Calculated properties

monoclinic gallium sesquioxide, substitutional calcium impurity at the gallium site neighboring the hydrogen interstitial, charge +1, spin 1/2, on the Ga site with 6 O at a mean 2.00 Å, about C1 symmetry, nucleus: Ca with 6 O at 2.14 to 2.31 Å, part of the defect, 2.31 Å from the atom with the most spin by PBEsol on HSE06 geometries => quadrupole coupling constant e²qQ/h of ⁴³Ca 3.70 MHz, integrated spin magnetization in the atom's Voronoi volume -0.002 electrons
cubic Y2O3 (Ia-3), Ca on Y's site next to Hf on Y's site, charge +1, spin 1/2, on the Y site with 6 O at a mean 2.28 Å and the Y site with 6 O at a mean 2.28 Å, about C1 symmetry, nucleus: Ca with 6 O at 2.34 to 2.51 Å, part of the defect, 2.51 Å from the atom with the most spin by DD-PBE0 on HSE06 geometries => quadrupole coupling constant e²qQ/h of ⁴³Ca -5.21 MHz, integrated spin magnetization in the atom's Voronoi volume 0.000 electrons
hexagonal gallium mononitride, substitutional calcium impurity at the gallium site neighboring a substitutional indium impurity at the gallium site, charge 0, spin 1/2, about C1 symmetry, nucleus: Ca with 4 N at 2.20 to 2.26 Å, part of the defect, 2.26 Å from the atom with the most spin by PBEsol on HSE06 geometries => quadrupole coupling constant e²qQ/h of ⁴³Ca -1.70 MHz, integrated spin magnetization in the atom's Voronoi volume 0.031 electrons